Computed values

compound; space group; system; theory; remark; result; lab value
Li3O4Ta; Pmn2_1, orthorhombic; -; PBE; -; "density ρ 4.746 g/cc; average nearest-neighbor distance 1.913 Å; lattice parameter along the a axis 6.559 Å; unit-cell parameter b 5.655 Å; lattice parameter c 5.014 Å; Ta-site bond length averaged over the 4 nearest neighbours 1.874 Å"; -
BaH6Hf; C2/m, monoclinic; -; LDA; -; "density ρ 7.388 g/cc; average nearest-neighbor distance 2.029 Å; lattice parameter along the a axis 6.810 Å; unit-cell parameter b 3.353 Å; lattice parameter c 7.169 Å; lattice angle β of the conventional cell 117.9 deg"; -
Sn3Sb4; P63/m; -; PBEsol; -; "density ρ 7.239 g/cc; average nearest-neighbor distance 3.098 Å; lattice parameter along the a axis 9.874 Å; lattice parameter c 4.581 Å; Sb-site bond length averaged over the 3 nearest neighbours 3.120 Å"; -
B3N4Sc; P-6m2, hexagonal; -; rev-vdW-DF2; -; "density ρ 2.556 g/cc; average nearest-neighbor distance 1.657 Å; lattice parameter along the a axis 2.870 Å; lattice parameter c 12.15 Å; Sc-site bond length averaged over the 3 nearest neighbours 1.657 Å"; -
RbLaHf2S6; P4/mmm; -; PBEsol; -; "density ρ 5.406 g/cc; average nearest-neighbor distance 2.646 Å; lattice parameter along the a axis 4.921 Å; lattice parameter c 9.816 Å; Hf-site bond length averaged over the 6 nearest neighbours 2.475 Å"; -
GeMg2O4Pb; Cm, monoclinic; -; rev-vdW-DF2; -; "density ρ 6.320 g/cc; average nearest-neighbor distance 2.019 Å; lattice parameter along the a axis 4.555 Å; unit-cell parameter b 4.444 Å; lattice parameter c 10.20 Å; lattice angle β of the conventional cell 92.56 deg"; -
HgO2Pb; Pmma, orthorhombic; -; PBE+D3(BJ); -; "density ρ 11.26 g/cc; average nearest-neighbor distance 2.360 Å; lattice parameter along the a axis 4.873 Å; unit-cell parameter b 5.000 Å"; -
Al2BiO6Y; P-3m1, trigonal; -; r²SCAN; -; "density ρ 6.063 g/cc; average nearest-neighbor distance 1.944 Å; lattice parameter along the a axis 3.472 Å; lattice parameter c 11.75 Å; Y-site bond length averaged over the 6 nearest neighbours 2.255 Å"; -
O6SnSr2Ti; Fm-3m, cubic; -2% biaxial strain in the (001) plane; PBEsol; -; "density ρ 5.926 g/cc; average nearest-neighbor distance 2.097 Å; shortest Ti nearest-neighbour distance 1.902 Å; first-shell Ti bond distance (max.) 1.972 Å; (001) out-of-plane strain 1.282 %"; -
In2GaAl2As5; Imm2; -; PBEsol; -; "density ρ 4.869 g/cc; average nearest-neighbor distance 2.490 Å; lattice parameter along the a axis 4.125 Å; unit-cell parameter b 20.59 Å; lattice parameter c 5.845 Å; As-site bond length averaged over the 4 nearest neighbours 2.529 Å"; -
O3Y2; Pccn, orthorhombic; -; r²SCAN; -; "density ρ 5.095 g/cc; average nearest-neighbor distance 2.207 Å; lattice parameter along the a axis 3.933 Å; unit-cell parameter b 12.24 Å; lattice parameter c 6.113 Å; smallest separation between any yttrium atom and another atom 2.197 Å"; O3Y2 (bcc, Ia-3): density 5.03 g/cm³
Hg3Mg2Pt3; Pm, monoclinic; -; PBE; -; "density ρ 13.24 g/cc; average nearest-neighbor distance 2.763 Å; lattice parameter along the a axis 4.985 Å; unit-cell parameter b 4.546 Å; lattice parameter c 6.848 Å; lattice angle β of the conventional cell 93.15 deg"; -
BiI; P63/mmc; -; r2SCAN+D3(BJ); -; "density ρ 6.054 g/cc; average nearest-neighbor distance 3.220 Å; lattice parameter along the a axis 5.748 Å; lattice parameter c 6.440 Å; smallest separation between any bismuth atom and another atom 3.220 Å"; -
Ba4O8SnTi; C2/m, monoclinic; -; LDA; -; "density ρ 6.517 g/cc; average nearest-neighbor distance 2.185 Å; lattice parameter along the a axis 13.78 Å; unit-cell parameter b 4.048 Å; lattice parameter c 8.065 Å; lattice angle β of the conventional cell 107.0 deg"; -
Bi2FeO6Y; R3, rhombohedral; -; PBE; -; "density ρ 7.494 g/cc; average nearest-neighbor distance 2.135 Å; lattice parameter along the a axis 5.846 Å; lattice parameter c 14.79 Å; Y-site bond length averaged over the 6 nearest neighbours 2.277 Å"; -
NaGaSeTe; P4/mmm; -; PBE; -; "density ρ 5.006 g/cc; average nearest-neighbor distance 2.866 Å; lattice parameter along the a axis 4.162 Å; lattice parameter c 5.731 Å; Na-site bond length averaged over the 6 nearest neighbours 2.917 Å"; -
Sr2ScReO6; Fm-3m; +2.25% biaxial strain in the (001) plane; PBEsol; -; "density ρ 6.368 g/cc; average nearest-neighbor distance 2.131 Å; shortest O nearest-neighbour distance 1.916 Å; first-shell O bond distance (max.) 2.111 Å; (001) out-of-plane strain -1.061 %"; -
double perovskite Ba2CaMoO6; -; +1.5% biaxial strain in the (001) plane; PBE; -; "density ρ 5.445 g/cc; average nearest-neighbor distance 2.186 Å; shortest Ba nearest-neighbour distance 3.007 Å; first-shell Ba bond distance (max.) 3.039 Å; (001) out-of-plane strain -0.771 %"; -
HfIn2MgO6; P-6m2, hexagonal; -; PBE; -; "density ρ 6.689 g/cc; average nearest-neighbor distance 2.053 Å; lattice parameter along the a axis 3.544 Å; lattice parameter c 12.06 Å; Hf-site bond length averaged over the 5 nearest neighbours 2.028 Å"; -
As3CoLa; C2/m, monoclinic; -; PBEsol; -; "density ρ 6.018 g/cc; average nearest-neighbor distance 2.418 Å; lattice parameter along the a axis 9.748 Å; unit-cell parameter b 4.770 Å; lattice parameter c 10.04 Å; lattice angle β of the conventional cell 92.48 deg"; -
Hg4Se3Sn2Te3; Cm, monoclinic; -; PBEsol; -; "density ρ 8.856 g/cc; average nearest-neighbor distance 2.873 Å; lattice parameter along the a axis 7.243 Å; unit-cell parameter b 12.55 Å; lattice parameter c 7.246 Å; lattice angle β of the conventional cell 109.2 deg"; -
MoS4Sn; P-6m2, hexagonal; -; PBE+D3(BJ); -; "density ρ 4.892 g/cc; average nearest-neighbor distance 2.500 Å; lattice parameter along the a axis 3.366 Å; lattice parameter c 11.86 Å; Sn-site bond length averaged over the 6 nearest neighbours 2.545 Å"; -
MnN2Si; Pna2_1, orthorhombic; spins alternating (001) planes; r²SCAN; -; "density ρ 4.274 g/cc; average nearest-neighbor distance 1.832 Å"; MnN2Si (β-NaFeO2 type, Pna21): density 4.22 g/cm³ (directly measured, not X-ray)
plattnerite (O2Pb); -; -; PBE; -; "density ρ 8.923 g/cc; average nearest-neighbor distance 2.208 Å; lattice parameter along the a axis 5.082 Å; lattice parameter c 3.447 Å; Pb-site bond length averaged over the 6 nearest neighbours 2.210 Å"; density 9.33 g/cm³ (β), a = 4.93, c = 3.37 Å (rutile)
pyrochlore Lu2O7Ti2; Fd-3m, cubic; -1% biaxial strain in the (001) plane; PBEsol; -; "density ρ 7.696 g/cc; average nearest-neighbor distance 1.990 Å; shortest Lu nearest-neighbour distance 2.138 Å; first-shell Lu bond distance (max.) 2.392 Å; (001) out-of-plane strain 0.671 %"; unstrained Lu2O7Ti2 (Fd-3m): density 7290 kg/m³
C5NbSi4; R3m, rhombohedral; -; PBE; -; "density ρ 3.920 g/cc; average nearest-neighbor distance 1.920 Å; lattice parameter along the a axis 3.135 Å; lattice parameter c 39.62 Å; Nb-site bond length averaged over the 4 nearest neighbours 2.080 Å"; -
CoPdRu2Si8; R3m, rhombohedral; -; PBEsol; -; "density ρ 5.695 g/cc; average nearest-neighbor distance 2.373 Å; lattice parameter along the a axis 3.786 Å; lattice parameter c 41.72 Å; Pd-site bond length averaged over the 8 nearest neighbours 2.498 Å"; -
BInN2; R3, rhombohedral; -; PBEsol; -; "density ρ 5.206 g/cc; average nearest-neighbor distance 1.629 Å; lattice parameter along the a axis 5.107 Å; lattice parameter c 19.52 Å; mean first-shell distance at the In site 2.278 Å"; -
B2N5Sc3; I4/mmm, tetragonal; -; PBEsol; -; "density ρ 3.788 g/cc; average nearest-neighbor distance 1.805 Å; lattice parameter along the a axis 3.068 Å; lattice parameter c 21.10 Å; B-site bond length averaged over the 6 nearest neighbours 2.141 Å"; -
BBiInN; Cm, monoclinic; -; PBE+D3(BJ); -; "density ρ 7.642 g/cc; average nearest-neighbor distance 1.836 Å; lattice parameter along the a axis 4.551 Å; unit-cell parameter b 5.650 Å; lattice parameter c 6.257 Å; lattice angle β of the conventional cell 109.7 deg"; -
B2 NiGa; Pm-3m; -; PBE; doubtful; density ρ 8.558 g/cc; -
GaN2Y; P3m1, trigonal; -; PBE; -; "density ρ 5.116 g/cc; average nearest-neighbor distance 2.044 Å; lattice parameter along the a axis 3.561 Å; lattice parameter c 5.517 Å; Y-site bond length averaged over the 4 nearest neighbours 2.216 Å"; -